Simulation summary

Within HSE06-D3(BJ)//r2SCAN+rVV10 with a ωB97M-V cluster correction, the etch step (*Si)2(*SiBr)SiBr + H(g) → Si-H-Si, with the radical bridging the two atoms whose bond has parted (H• breaking the Si-Si back bond) on Si(100)-(2×1), with one Br on each dimer atom (1.18 nm² cell) (remark: r2SCAN+rVV10 missed its lab check on barriers; semilocal DFT tends to lower or remove radicals' barriers; the saddle covers only a later part of the step; the saddle covers only part of the step) is found to have a reverse barrier of 0.26 eV.
Within HSE06-D3(BJ)//r2SCAN+rVV10, the etch step (*O)2Si(OH)2 + H2O(g) + NH3(g) → (*O)Si(OH)3 + *OH + NH3(g) (H2O breaking the Si-O back bond, with NH3 as the proton's relay; once the site has reacted with 1 H2O) on α-cristobalite SiO2(101) with 4.9 single silanols per nm² (1.63 nm² cell) (remark: r2SCAN+rVV10 missed its lab check on barriers; a higher saddle may lie on the way; the saddle covers only a later part of the step; the saddle covers only part of the step) is found to have a backward barrier from the surface-bound products of 0.50 eV.